First-principles data

- monoclinic SrAg2TlF8 (space group P2/m): HSE06 hybrid DFT computed direct gap Eg^dir 0.33 eV
- orthorhombic AlZn2Sr (space group Cmcm): r2SCAN meta-GGA principal component of the electric field gradient at the strontium site 4.78 ×10²¹ V/m², ηQ(Sr) 0.17, absolute value of the nuclear quadrupole coupling constant of strontium 35.3 MHz, highest pure quadrupole resonance frequency of strontium 5.86 MHz, principal component of the electric field gradient at the zinc site 3.89 ×10²¹ V/m², ηQ(Zn) 0.95
- KHgMnCl5 (space group C2/c): r2SCAN+U+rVV10 3p-projected electron count per K site in the occupied bands 6.0, band center ε_3p − E_VBM of occupied K states -11.80 eV, 5d-projected electron count per Hg site in the occupied bands 10, band center ε_5d − E_VBM of occupied Hg states -5.47 eV, 3d-projected electron count per Mn site in the occupied bands 5.2, band center ε_3d − E_VBM of occupied Mn states -2.42 eV
- trigonal Be2Co3Ge (space group P-3m1): r2SCAN meta-GGA 3d-projected electron count per Co site in the occupied bands 8.0, occupied Co 3d band center relative to the Fermi level -1.87 eV, 4s-projected electron count per Ge site in the occupied bands 1.2, occupied Ge 4s band center relative to the Fermi level -10.29 eV, 4p-projected electron count per Ge site in the occupied bands 2.8, occupied Ge 4p band center relative to the Fermi level -5.08 eV
- monoclinic Cu2YAs2O4Te2 (space group C2/m): r2SCAN meta-GGA shear modulus of elasticity 28.5 GPa, Young's modulus E 71.0 GPa, Poisson's ratio ν 0.24, calculated density 5.77 g/cm3, bulk modulus under hydrostatic loading 41.5 GPa, Ranganathan–Ostoja-Starzewski anisotropy index 0.61
- monoclinic C6H8CdN6O6 (space group P21/c): r2SCAN+rVV10 shifted to the HSE06 gap long-wavelength refractive index 1.67, ion-clamped dielectric constant 2.79, n(589 nm) 1.69, birefringence in the long-wavelength limit 0.310, birefringence at a wavelength of 589 nm 0.330, reciprocal dispersive power 41
- trigonal Ti3CPN (space group P-3m1): r2SCAN meta-GGA 3d-projected electron count per Ti site in the occupied bands 2.7, occupied Ti 3d band center relative to the Fermi level -3.25 eV, 2p-projected electron count per C site in the occupied bands 3.4, occupied C 2p band center relative to the Fermi level -3.37 eV, 3p-projected electron count per P site in the occupied bands 3.7, occupied P 3p band center relative to the Fermi level -3.76 eV
- monoclinic Y6NSe3S2 (space group C2/m): r2SCAN meta-GGA 3p-projected electron count per S site in the occupied bands 4.6, occupied S 3p band center relative to the Fermi level -5.67 eV
- monoclinic NiNbZrSi2 (space group C2/m): r2SCAN meta-GGA (remark: metallic, and in good metals electrons carry most of the heat) B/G 1.76, speed of longitudinal sound waves 7.04 km/s, transverse wave speed cT 4.01 km/s, mean acoustic wave velocity 4.45 km/s, T_Debye 537 K, theoretical minimum κL 1.4 W/mK
- orthorhombic Ir3Sr2Sb4 (space group Fmmm), 121Sb nuclear gamma resonance (NGR) spectrum: r2SCAN meta-GGA Sb isomer shift relative to InSb -0.38 mm/s, Mössbauer quadrupole coupling of antimony 9.24 mm/s, principal component of the electric field gradient at the antimony site -21.1 ×10²¹ V/m², ηQ(Sb) 0.15
- tetragonal Zn4Ni15Fe (space group P4/mmm): r2SCAN meta-GGA Fe local moment 3.14 Bohr magnetons
- orthorhombic Ta2HfP (space group Cmcm): r2SCAN meta-GGA first-neighbor distance r(Ta–P) 2.54 Å, first-neighbor distance r(Hf–P) 2.73 Å